Computed values

We ran DFT-r2SCAN on Li₄Pt₂AlGe (P4̄m2, No. 115) and found that its principal EFG component V_zz at the Al site is -0.13 ×10²¹ V/m², its electric field gradient asymmetry η at the aluminum nucleus is 0.00, its Al quadrupolar coupling constant C_Q (absolute value) is 0.447 MHz, its Al NQR frequency ν_NQR (highest line) is 0.134 MHz, its principal EFG component V_zz at the Ge site is 1.20 ×10²¹ V/m² and its electric field gradient asymmetry η at the germanium nucleus is 0.00.

When MnAt₂O₆ (P2₁, No. 4) is calculated with r2SCAN+U, the hull distance is 31 meV atom⁻¹, the ρ is 7.21 g/cm^3 and the ΔH_f (incl. SOC) is -0.736 eV per atom.

We ran DFT-r2SCAN on Na₂SrPuO₄ (P2/m, No. 10) and found that its electron density-of-states effective mass is 4.8 mₑ, its N_C (300 K) is 2.6e+20 per cm³, its energy distance to the next-lowest conduction band with the same spin orientation is 0.03 eV, its effective mass (holes) is 26 mₑ, its density-of-states mass m_d* for holes is 15 mₑ and its effective DOS N_v (T = 300 K) is 1.4e+21 per cm³.

When Pb4TeBr6 (Cm) is calculated with r2SCAN+rVV10, the avg. Bader vol. (Pb) is 25.8 Å³, the avg. Bader vol. (Te) is 40.4 Å³ and the avg. Bader vol. (Br) is 33.2 Å³.

We ran DFT-r2SCAN on PdCuAl₃ (Cmc2₁, No. 36) and found that its R(450 nm) is 64 %, its R(550 nm) is 64 %, its R(633 nm) is 63 % and its R(650 nm) is 62 %.

We ran r2SCAN+U on CeAc₂CoO₆ (P2₁/c, No. 14) and found that its hull distance is 62 meV atom⁻¹ and its ρ is 8.26 g/cm^3.

We ran DFT-r2SCAN on Mg(H₂PO₂)₂·6H₂O (P4₂/nmc, No. 137) and found that its r2SCAN band gap without spin-orbit coupling is 6.18 eV.

When ponomarevite (K₄Cu₄OCl₁₀) is calculated with DFT-r2SCAN, the effective mass of electrons is 29.00 mₑ.